Formula; Symmetry; Case; Functional; Remark; Result
a bilayer of H-WSTe (S-W-Te from the bottom) on H-WSTe (Te-W-S from the bottom) in AbA BaB stacking; -; sites lettered from the bottom, anions in capitals; r2SCAN+rVV10; not checked against measurements; calculated energy band gap 0.68 eV
non-crystalline InGaZnO4; -; "O atom (bonded to 2 In, 1 Ga and 1 Zn; 2.57 Å from the defect) at an O vacancy with one H 2.7 Å away (charge -1; as H on metal; the missing O was bonded to 1 In and 2 Zn; the metals nearest to the vacant site are Zn at 1.2 Å, Zn at 1.8 Å, In at 2.3 Å, Ga at 2.9 Å and Ga at 2.9 Å)"; r2SCAN meta-GGA; "not checked against measurements; a learned potential made the glass; metals trap two of the electrons, and in HSE06 such forms are almost never as stable as charge +1; without the cell's charged background, about 0.2 eV higher per unit of positive charge; with the core hole its sign may differ"; "initial-state O 1s core-level shift (CLS) from the mean O binding energy in the defect-free film 0.23 eV; change in the atom's initial-state O 1s binding energy on introducing the defect -0.18 eV"
Si dangling bond (three O back-bonds) near the interface of nitrided SiO2 on Si0.75Ge0.25(110), the Si0.75Ge0.25 being strained to Si; -; 6.1 Å into the amorphous SiO2 from interface 1, total charge 0, reaction: Si• + H2O → Si-OH + H; r2SCAN+rVV10; "one path at one site in one model; the bonds that change differ from those named; only one step of a longer route, starting from an intermediate; not checked against measurements"; transition-state energy, ETS, with the bare neutral dangling bond and H2O in the gas phase as the energy zero -0.15 eV
zincblende zinc sulfide; -; interstitial N atom (N_i); r2SCAN with HSE06 band edges; "a lower state may be missing; the host's gap may be too narrow"; "(+/0) CTL above the VBM 1.20 eV; (+/0) CTL below the CBM 2.17 eV; (0/-) CTL above the VBM 2.38 eV; (0/-) CTL below the CBM 1.00 eV"
hexagonal germanium dioxide; -; complex formed by an interstitial H atom and an Al-on-Ge substitution (H_i–Al_Ge), charge 0, C1 symmetry, local vibrational mode: the 5th highest of 6, in a phonon gap; r2SCAN meta-GGA; "its lab check passed, but had no case like this; may lie within the host's longitudinal optical band"; harm. freq. 637 cm-1
amorphous In-Ga-Zn-O (In:Ga:Zn = 4:1:1); -; "In atom (bonded to 5 O; 3.00 Å from the defect) at an O vacancy with one H 3.7 Å away (charge -1; as H on metal; the missing O was bonded to 4 In; the metals nearest to the vacant site are Ga at 1.7 Å, In at 1.7 Å, In at 1.8 Å, In at 3.2 Å and Zn at 3.6 Å)"; r2SCAN meta-GGA; "not checked against measurements; a learned potential made the glass; it may ionize in a larger cell; metals trap two of the electrons, and in HSE06 such forms are almost never as stable as charge +1; without the cell's charged background, about 0.2 eV higher per unit of positive charge; with the core hole its sign may differ"; "initial-state In 1s core-level shift (CLS) from the mean In binding energy in the defect-free film 0.15 eV; change in the atom's initial-state In 1s binding energy on introducing the defect -0.24 eV"
oxygen interstitial close to the amorphous Al2O3/amorphous In3GaZn2O8 interface; -; depth 2.2 Å in a-Al2O3 from interface 1, q = +2: 1 Al, 1 In and 1 O neighbours, q = -2: 2 Al and 1 In neighbours; TASK; "one site in one model; shallow levels aren't counted; the defect moves or rebonds away from this site; its depth differs with its charge"; "preferred charge state for a Fermi level at the valence band top of amorphous In3GaZn2O8 1 e; thermodynamically stable charge state for EF at the a-In3GaZn2O8 CBM -2 e"
(10-10)-oriented LaCl3 surface; -; reaction La(CF3COO)* + 2 Cl* → La vacancy + LaCl2(CF3COO)(g) at a top La atom (originally bonded to 8 Cl), 1.96 nm^2 surface supercell; HSE06-D3(BJ)//r2SCAN+rVV10; not checked against measurements; E_des(etch product) 5.22 eV
alpha-Al2O3; R-3c; interstitial Co, charge +2, spin 3/2, about Ci symmetry, nucleus: Al with 6 O at 1.83 to 2.01 Å, 3.69 Å from the atom with the most spin, mean of 2 alike; DD-PBE0 on HSE06 geometries; the isotropic part lacks core polarization; "²⁷Al isotropic hyperfine coupling constant 1.07 MHz; ²⁷Al dipolar hyperfine coupling b (A∥ = a_iso + 2b) 0.47 MHz"
the gas-phase ligand exchange Mo(CH2CHCH2)4 + Zn(C2H5)2 → Mo(CH2CHCH2)3(C2H5) + Zn(CH2CHCH2)(C2H5); -; -; PW6B95-D3(BJ)//ωB97X-D3(BJ); not checked against measurements; ΔH of reaction at 298 K 48.3 kJ mol⁻¹
InAs (F-43m) with Pb on 3.12% of the In sites (5.6×10²⁰ cm⁻³); -; periodic array of neutral dopants, at the undoped r2SCAN+rVV10 lattice, no spin-orbit coupling; TASK on r2SCAN geometries; "not checked against measurements; its carriers are neither clearly free nor bound"; "magnetic moment per dopant atom 0.82 μB; Pb magnetic moment 0.12 μB; magnetic moment on the neighbours of Pb 0.33 μB"
β-Si3N4(0001) with respective NH2 and NH surface densities of 6.0 and 6.0 nm⁻²; -; "reaction Si-N-H* + Ti(NMe2)4 → Si-N-Ti(NMe2)3* + HNMe2 (next cycle's ligand exchange; following N-H* + SiCl4 → N-SiCl3* + HCl and then N-SiCl3* + NH3 → N-SiCl2(NH2)* + HCl and then N-SiCl2(NH2)* + NH3 → N-SiCl(NH2)2* + HCl and then N-SiCl(NH2)2* + NH3 → N-Si(NH2)3* + HCl; the grafted Si is bonded to one NH of the surface), slab area 1.50 nm² per cell"; r2SCAN+rVV10; -; "highest occupied level of the slab relative to the vacuum level after the reaction and removal of any gaseous product -4.41 eV; position of the reacted slab's lowest empty electronic state relative to E_vac after release of any product gas -1.25 eV; net change over the step in the simulation cell's out-of-plane dipole (positive outwards, initial surface to final surface, any gas-phase product removed) -0.08 e Å"
NiSi2 (nickel disilicide); Fm-3m; interstitial Pt atom (Pt_i); PBEsol on r2SCAN geometries; "not checked against measurements; it pushes an atom of Ni off its site"; heat of solution of Pt from bulk platinum 0.78 eV
cubic yttrium oxide; -; complex formed by a Hf-on-Y substitution and an Al-on-Y substitution (HfY–AlY), charge +1, on the Y site with 6 O at 2.25 to 2.33 Å and the Y site with 6 O at 2.28 Å, atom: Hf with 6 O at 2.02 to 2.19 Å, part of the defect; PBEsol ΔSCF on r2SCAN geometries; "such values missed their lab check, which had only other elements; the frozen core may make Hf's shifts 10 to 20% too large"; Hf 4f core-level binding energy shift relative to substitutional Hf on the Y site in charge state +1 -0.46 eV
SiH3N(CH3)2(a) → SiH2N(CH3)2(a) + H(a) on Si-terminated t-WSi2(112) predosed to a coverage of 14.5 F atoms/nm²; -; cell cross-section 1.24 nm^2; rev-vdW-DF2; "this method missed its lab check on clean surfaces' barriers; the layer has a lower arrangement that the search missed; the surface itself rearranges; the layer rearranges into a higher form than its reference, and a lower one may exist; may include a further rebuilding of the surface; it binds differently on the clean surface"; change in transition-state energy from the clean surface, with both energies relative to the gas 1.06 eV
migration of the complex of substitutional Zn and a vacancy on Ni sites along the Σ3 (112) symmetric tilt grain boundary about [1-10] in CsCl-structured NiAl; -; -; r2SCAN meta-GGA; "not checked against measurements; a path might leave an antisite behind; a lower path may exist"; "migration barrier Em, [1-10] direction 2.41 eV; migration barrier Em, [11-1] direction 3.07 eV; lowest-direction migration energy relative to bulk -0.42 eV; migration barrier in the easiest direction minus the bulk's, plus the segregation energy -0.85 eV"
wurtzite ZnO; P63mc; Rh on Zn's site, charge 0, spin 3/2, about C3v symmetry, nucleus: O with 3 Zn at 1.96 Å and 1 Rh at 2.14 Å, 2.14 Å from the atom with the most spin; HSE06 hybrid DFT; -; "Fermi contact hyperfine coupling a_iso of ¹⁷O -20.4 MHz; ¹⁷O anisotropic hfi parameter (A∥ − a)/2 -4.69 MHz; CQ(¹⁷O) -0.26 MHz; quadrupole asymmetry parameter 0.00; Voronoi spin population of the atom 0.133 electrons; PAW-sphere s spin population of the atom 0.008 electrons"
gaseous WO2(NEt2)2⁻; -; doublet, anion of: bis(diethylamido)dioxotungsten; ωB97X-D3(BJ); -; zero-point vibrational energy (ZPVE) 7.713 eV
elementary step Co(CH2CHCH2)(CO)3* → Co(CH2CHCH2)(CO)2* + CO* on CoSi(100) (Co/Si termination) precovered with 2.6 CH2CHCH2 per nm²; -; cell cross-section 1.56 nm^2; RPBE//rev-vdW-DF2; "the barrier may be too high, as the path starts above the reactants' lowest state; the reactant is unbound in this method, so this means little"; energy barrier for the surface reaction from the adsorbed initial state 0.60 eV
dissociation of Si3H8* into SiH3SiH2* and SiH3* on the Si-terminated TaSi2(10-12) slab precovered by N(CH3)2 at 3.9 per nm²; -; cell cross-section 1.53 nm^2; harmonic transition-state theory on optB88-vdW//rev-vdW-DF2; "the same calculation in rev-vdW-DF2 missed its lab check on clean surfaces' barriers; the surface itself rearranges; an adsorbed state may be short-lived; the layer rearranges into a higher form than its reference, and a lower one may exist; only an estimate, as no saddle converged"; common logarithm of the rate constant of the back reaction in s⁻¹ per site, at 300 °C and unit coverages -5.0
4H-SiC; P63mc; C on Si's site next to Mg on Si's site, on the hexagonal site of Si and the quasi-cubic site of Si, net spin 3 μB at charge +1 and 2 μB at charge 0; r2SCAN meta-GGA; "the spin is unsure; such energies were too low in their lab check"; "Eem^vert (e⁻ capture, initial q = +1) 2.34 eV; E_abs for hole photoemission to the valence band from q = +1 (vertical) 0.27 eV"
in-plane Pd diffusion at the Ir(111)/TiN(111) coincidence interface (Ti-terminated TiN); -; commensurate 16:13 interface supercell, rotated 13.9°, TiN strained 0.8%/0.8%; DFT (PBEsol); "the same calculation in r2SCAN missed its lab check; an idealized interface; metastable, as the host can rebuild around the defect"; excess energy of the Pd_Ir–V_Ir defect complex over the most favorable Pd state there 1.50 eV
thermal ALD of RuAl on Al/Ru-terminated RuAl(110) from RuO4, then Al(CH3CH(CH2)CH3)3; -; doses: 10 Pa for 2 s then 100 Pa for 10 s, with 5 s purges; a mean-field microkinetic model on optB88-vdW//rev-vdW-DF2 (worse than guessing on published processes); "this model missed its lab check; saturation is unsure, as dense layers rebuild the surface; no growth of RuAl, with solid Al2O3 favoured; that may be false, as this functional puts deposition too far uphill; the co-reactant alone keeps depositing its own metal"; "net growth per cycle (GPC) of Al at 400 °C 0.00 atoms/nm²; net growth per cycle (GPC) of Ru at 400 °C 0.00 atoms/nm²"
Ge at the Σ19 (116)[1-10] symmetric tilt grain boundary in bcc Mo; -; most stable interstitial site, one solute atom per 0.61 nm²; r2SCAN meta-GGA; this method missed its lab check; segregation energy relative to a substitutional site in bulk Mo (negative = favorable segregation) -0.57 eV
α-cristobalite SiO2(101) with 4.9 single silanols per nm²; -; "surface O atom (bonded to Si, and to Sn of the adsorbate; 0.3 Å below the adsorbate-free surface's top heavy atom) beside the adsorbed product of the step O-SnCl* + Sb(SiMe3)3 → O-Sn(Sb(SiMe3)2)* + SiMe3Cl (earlier: SnCl2 binds at O-H and loses Cl as HCl), coverage 0.61 per nm²"; HSE06 ΔSCF on r2SCAN+rVV10 geometries; "its lab check passed, but had no case like this; the product may have lower forms; less sure, as electrons probably drifted into a level that the hole pulls down"; "O 1s binding energy (referenced to the vacuum level of the adsorbate-free surface, calibrated to one measured line) 535.85 eV; O 1s chemical shift referenced to the substrate's own O 1s line -2.10 eV"
cubic scandium oxide; -; interstitial H atom (H_i), net magnetization 0 μB (q = +1), 1 μB (q = 0); HSE06 hybrid DFT; "one charge is never the lowest (negative U); the carrier changes its orbital on the way; one vibration describes it poorly; such barriers missed their lab check, and real ones can be far lower"; classical hole trapping barrier from configuration-coordinate potential energy curves, defect charge 0 before capture 0.08 eV
gas-phase reaction CH2CCHCHCHCCH → CHCCHCCHCCH + H2; -; -; RPBE//PBE0-D3(BJ); not checked against measurements; molar reaction enthalpy at 298 K 192.5 kJ mol⁻¹
hydroxylated monoclinic ZrO2(001), with 7.5 bridging OH per nm²; -; "reaction O-H* + O-Zr(C5H5)(NMe2)2* → (O)2Zr(C5H5)(NMe2)* + HNMe2 (later ligand exchange; following O-H* + ZrCp(NMe2)3 → O-Zr(C5H5)(NMe2)2* + HNMe2; the grafted Zr is bonded to two O and one OH of the surface), 1.07 nm² cell"; r2SCAN+rVV10; -; net change over the step in the simulation cell's out-of-plane dipole (positive outwards, initial surface to final surface, any gas-phase product removed) 0.01 e Å
gallium zinc oxide (amorphous, 1 Ga per 1 Zn); -; "O atom (bonded to 2 Ga and 1 Zn; 3.47 Å from the defect) at interstitial H (charge +1; as a hydroxyl; nearest metals Ga at 2.4 Å, Zn at 2.6 Å, Ga at 2.7 Å, Zn at 2.9 Å and Ga at 3.1 Å)"; LAK on r2SCAN geometries; "such values missed their lab check; a learned potential made the glass"; C_Q(¹⁷O) 4.23 MHz
ordered In0.75Al0.25As; P-43m; Li-on-In substitution (LiIn), ordered alloy, under the most favorable growth conditions for the defect, Δμ_Li = -1.15 eV and Δμ_In = -0.72 eV relative to the elemental phases; r2SCAN+rVV10 with HSE06 band edges; not checked against measurements; "E_f(q = +2, EF = E_VBM) 2.32 eV; E_f(q = 0, EF = E_VBM) 2.18 eV; E_f(q = -1, EF = E_VBM) 2.22 eV; E_f(q = -2, EF = E_VBM) 2.53 eV; energy of defect formation with the Fermi level at the gap centre 1.50 eV"
gallium zinc oxide (amorphous, 5 Ga per 1 Zn); -; Ga atom (bonded to 4 O at 1.82 to 1.90 Å) (the lower in coupling of 2 such), pristine structure from quench run 5; r2SCAN with semicore states; "such values missed their lab check; a learned potential made the glass"; nuclear quadrupole coupling constant C_Q of ⁷¹Ga -12.9 MHz
cubic ZnS (F-43m) with Br on 6.25% of the S sites (1.6×10²¹ cm⁻³); -; periodic array of neutral dopants, at the undoped r2SCAN lattice, no spin-orbit coupling; r2SCAN meta-GGA; "not checked against measurements; the Fermi level is uncertain; the sampled k-points may miss some valleys"; penetration of the Fermi level into the conduction band 1.163 eV